Within DD-RSH-CAM, Ar_i in FeSi-type ruthenium monosilicide (remark: this charge state isn't settled) is found to have an Ar–Ru nearest-neighbour bond length for charge -1 of 2.17 Å and an Ar–Ru nearest-neighbour bond length for charge -2 of 2.17 Å.